Q: What does r2SCAN give for ZnGeO₃ [Pnma]?
A: The unit-cell parameter a is 5.073 Å, the unit-cell parameter b is 7.314 Å and the cell length c is 4.992 Å.

Task: estimate the HSE06+D3(BJ) result for a two-dimensional structure of 2H-VSe₂ [P6₃/mmc] (N = 3 layers).
Answer: magnetic moment per atom 0.33 Bohr magnetons per atom

Q: What does r2SCAN give for RhZnLa₂O₆ (010) [P2₁/c] (5.7 Å thick layer)?
A: The highest spin magnetic moment among all atomic sites is 0.526 μ_B.

Task: estimate the PBEsol result for B incorporated on the N sublattice (B(N)) (next to 2 Hf, 2 Nb and 2 Ti) in NbTi₂HfN₄ [Cmmm] (1 out of 16).
Answer: density of states N(E) averaged over approximately EF ± 0.4 eV 0.396 states/eV per atom

Q: What does r2SCAN give for a neutral N monovacancy (V(N)) (site 3 of 4) in GaSc₄YN₆ [P2/m] (24-site supercell, all Δμ = 0 relative to the elemental phases)?
A: The formation energy is 4.47 eV.

Task: estimate the PBEsol result for a (001)-oriented film of Al₃Fe₄ (~10 Å thick ({100} of the parent cubic lattice), outermost Al replaced by Ga).
Answer: average nearest-neighbor distance 2.461 Å, geometric thickness (center to center of the outermost atoms) 8.053 Å and distance from a substituted site to the nearest host atom in the film 2.463 Å

Q: What does MS-PBEl give for Pt incorporated on the Ir sublattice (Pt(Ir)) (14-fold site) in Al₄NiIr₂Ru [P4mm] (1 out of 8) (remark: doubtful: it includes the strain energy of another functional's geometry)?
A: The substitutional energy is 0.10 eV.

Q: What does r2SCAN+rVV10 give for NiCa₂ [Cmcm] (remark: doubtful: it includes the strain energy of another functional's geometry)?
A: The formation energy from the elements is -0.03 eV per atom.

Q: What does HSE06@PBE give for KO₃I (010) [P2₁/m] (6.4 Å thick layer)?
A: The electron affinity χ is 2.30 eV.

Q: What does r2SCAN give for Zr₂S₃ (010) [C2/m] (5.4 Å thick layer) (remark: doubtful)?
A: The WF is 4.42 eV.

Q: What does r2SCAN+SOC give for NbZr₄C₄ (001) [I4/m] (4.7 Å thick layer)?
A: The density of states N(E) averaged over approximately EF ± 0.2 eV is 0.542 states/eV per atom.

Q: What does HSE06 give for La6C2BiSb [Fm-3m]?
A: The shear sound speed (polycrystalline) is 2.485 km/s and the θD from elastic constants is 269.7 K.

Task: estimate the EAM (force field) result for CuAg₆ [R3̄] (remark: without LO-TO splitting).
Answer: highest Γ-point phonon frequency 170 cm^-1

Q: What does LDA give for NiCs₂BrCl₅ [I4mm]?
A: The absorption edge at α = 10 μm⁻¹ is 1.112 eV, the R at 589 nm is 5.675 %, the real part of the complex refractive index at 589 nm is 1.500, the optical constant k at λ = 589 nm is 0.334, the real part of the complex refractive index at 193 nm is 2.159 and the optical constant k at λ = 193 nm is 0.071.

Task: estimate the HSE06 result for NiPd₂Ge₄ (112̄0) [R3̄m] (7.7 Å thick layer).
Answer: density of states N(E) averaged over approximately EF ± 0.2 eV 0.295 states/eV per atom

Task: estimate the HSE06 result for CoY₂MgO₆ (112̄0) [R3̄] (8.1 Å thick layer).
Answer: calculated Eg 2.48 eV

Q: What does r2SCAN+SOC give for a neutral Mo monovacancy (V(Mo)) in Ga₅MoSc₂ [I4mm] (32-atom supercell)?
A: The density of states N(E) averaged over approximately EF ± 0.4 eV is 0.399 states/eV per atom.

Task: estimate the PBEsol result for NbAlO₄ [C2/c].
Answer: calculated minimum vertical band gap 2.839 eV

Q: What does LDA give for Sn₂Ge₃ [C2]?
A: The density of states N(E) averaged over approximately EF ± 0.4 eV is 0.056 states/eV per atom.

Task: estimate the r2SCAN result for a two-dimensional structure of Sn₂ZrS₅Se [Cm] (1 layer thick).
Answer: ionisation energy 6.44 eV

Task: estimate the r2SCAN result for In incorporated on the Cd sublattice (In(Cd)) in CdCaK₂Sb₂ [P4̄m2] (1 out of 4).
Answer: unit-cell parameter a 5.019 Å, cell length c 8.411 Å, mean dopant–neighbour distance over the 4 closest atoms 3.125 Å and relative change in volume per atom 1.558 %

Q: What does optB88-vdW give for Pb incorporated on the Al sublattice (Pb(Al)) (next to 6 Al, 2 Pt and 6 Rh) in Al₆PtRh₅ [C2/m] (1 out of 18) (remark: doubtful: it includes the strain energy of another functional's geometry)?
A: The substitutional energy is 4.19 eV.

Task: estimate the r2SCAN result for a (100)-oriented film of CoRh₂W (~8 Å slab cut parallel to {0001} of the hexagonal parent structure, with Ir occupying the outermost Co sites).
Answer: density of states N(E) averaged over approximately EF ± 0.2 eV 0.637 states/eV per atom, spin polarization near the Fermi level -14.86 % and highest spin magnetic moment among all atomic sites 1.642 μ_B

Task: estimate the HSE06 result for Sn₃Ag₈ (100) [C2/m] (9.1 Å thick layer) (remark: doubtful: it includes the strain energy of another functional's geometry).
Answer: surface formation energy 0.77 J m⁻²